Simulation summary

Compound  Space group  System  Theory  Remark  Result
CsNa2Bi  P-3m1, trigonal  (10-10) facet, 9.7 Å film  DFT-LDA  -  density of states within about 0.2 eV of the Fermi level 0.208 states/eV per atom
Zr3PtN  Cmcm  (110) surface, 12.8 Å film  r2SCAN meta-GGA  -  density of states within about 0.2 eV of the Fermi level 0.638 states/eV per atom
LaZnAl  Imm2  (100) surface, 9.2 Å film  WC  -  density of states within about 0.2 eV of the Fermi level 0.753 states/eV per atom
WCoPt  Imm2, orthorhombic  (110) facet, 10.9 Å film  DFT-LDA  -  density of states within about 0.2 eV of the Fermi level 0.942 states/eV per atom
Nb2B3  Cmcm, orthorhombic  -  r2SCAN meta-GGA  -  density of states within about 0.2 eV of the Fermi level 0.269 states/eV per atom
Y2ScAg  P4/mmm, tetragonal  (110) facet, 4.9 Å film  HSE06 hybrid DFT  -  density of states within about 0.2 eV of the Fermi level 0.848 states/eV per atom
Mo2ReSe6  Cm, monoclinic  sheet, 2 layers  r²SCAN+D3(BJ)  -  density of states within about 0.2 eV of the Fermi level 0.439 states/eV per atom
CoPd2Ni4  R3m, rhombohedral  -  r2SCAN meta-GGA  -  density of states within about 0.2 eV of the Fermi level 0.890 states/eV per atom; spin polarisation near the Fermi level -67.09 %; largest spin moment on one atom 2.085 μB
Mg2NiCu  Fm-3m, cubic  (110) facet, 8.7 Å film  r2SCAN meta-GGA  -  density of states within about 0.2 eV of the Fermi level 0.484 states/eV per atom
YbRu2Si2  I4/mmm, tetragonal  -  r²SCAN+rVV10  -  density of states within about 0.2 eV of the Fermi level 0.327 states/eV per atom
TiW4  I4/m, tetragonal  (100) facet, 10.6 Å film  DFT (PBEsol)  -  density of states within about 0.2 eV of the Fermi level 0.769 states/eV per atom
Ca2Pd6Sb3  P-62m, hexagonal  (10-10) facet, 6.6 Å film  r2SCAN meta-GGA  -  density of states within about 0.2 eV of the Fermi level 0.674 states/eV per atom
Ti3MoGa2  P4/mmm  (110) surface, 6.8 Å film  r2SCAN meta-GGA  -  density of states within about 0.2 eV of the Fermi level 1.057 states/eV per atom
Li2UN2  P-3m1  -  r²SCAN+SOC  -  density of states within about 0.2 eV of the Fermi level 0.288 states/eV per atom; largest spin moment on one atom 1.848 μB; largest orbital moment on one atom, in size 1.229 μB
HfZr4Ag  P4/mmm, tetragonal  (110) facet, 6.6 Å film  r2SCAN meta-GGA  -  density of states within about 0.2 eV of the Fermi level 1.449 states/eV per atom
NbSiC2  Pmn21, orthorhombic  (100) facet, 4.8 Å film  HSE06 hybrid DFT  -  density of states within about 0.2 eV of the Fermi level 0.125 states/eV per atom
HgIrCl6  C2, monoclinic  sheet, 1 layer  r²SCAN+D3(BJ)  doubtful: the average over energy may be far from the value at the Fermi level itself, and can even change the other way  density of states within about 0.2 eV of the Fermi level 0.614 states/eV per atom
Ru5Ni3  P3m1, trigonal  -  HSE06 hybrid DFT  -  density of states within about 0.2 eV of the Fermi level 0.641 states/eV per atom
CaLaPd2As2  P-3m1  (11-20) surface, 8.6 Å film  DFT (PBEsol)  -  density of states within about 0.2 eV of the Fermi level 0.733 states/eV per atom
TaS5  P21/m  sheet, 1 layer  mBEEF  -  density of states within about 0.2 eV of the Fermi level 0.256 states/eV per atom
Nb4W3Mo4  -  (110) film, about 9 Å thick (on the ordered crystal's own axes)  DFT-LDA  -  density of states within about 0.2 eV of the Fermi level 0.778 states/eV per atom
TiPd2In  P63/mmc, hexagonal  -  BEEF-vdW  -  density of states within about 0.2 eV of the Fermi level 0.452 states/eV per atom
HfTi2AlN  Cmcm, orthorhombic  (110) facet, 6.0 Å film  SG4  -  density of states within about 0.2 eV of the Fermi level 1.214 states/eV per atom
Co2Pt  -  (001) film, about 11 Å thick, with Ni for the outermost Co  WC  -  density of states within about 0.2 eV of the Fermi level 1.185 states/eV per atom; spin polarisation near the Fermi level -67.31 %; largest spin moment on one atom 1.818 μB